Calculated properties

the reactant complex of the gas-phase ligand exchange TaF5 + SiH2Cl2 → TaClF4 + SiH2ClF, singlet
functional: ωB97X-D3(BJ)
entropy relative to the separated reactants at 298 K and 1 bar: -145.3 J/(mol K)
Hirshfeld charge of the first reactant fragment: -0.19 e

reactant complex (RC) for the ligand-exchange reaction MoO2F2 + AlCl3 → MoO2ClF + AlCl2F in the gas phase, spin multiplicity 1
functional: ωB97X-D3(BJ)
entropy relative to the separated reactants at 298 K and 1 bar: -165.0 J/(mol K)
oxygen–aluminum interatomic distance for the additional bond joining the reactants: 1.82 Å
O-Al MBO (additional reactant–reactant bond): 0.70
Hirshfeld charge of the first reactant fragment: 0.07 e

reactant complex of the gas-phase abstraction Co(tmeda)Cl2 + H → Co(tmeda)Cl + HCl, triplet; tmeda: tetramethylethylenediamine
functional: ωB97X-D3(BJ)
entropy relative to the separated reactants at 298 K and 1 bar: -115.8 J/(mol K)
cobalt–hydrogen interatomic distance for the additional bond joining the reactants: 1.45 Å
Co-H MBO (additional reactant–reactant bond): 0.80
Hirshfeld charge of the first reactant fragment: 0.01 e
net spin population on the first reactant fragment: 2.17

the reactant complex of the gas-phase reaction HN(CH3)2 + cyclo[NHSiH2NHSiH2] → CH3N(CH3)SiH2NHSiH2NH2, singlet; second reactant: a molecular model of a silazane ring of two Si; surface modeled: silicon nitride
functional: ωB97X-D3(BJ)
remark: a structure keeps a stray imaginary mode
entropy relative to the separated reactants at 298 K and 1 bar: -154.9 J/(mol K)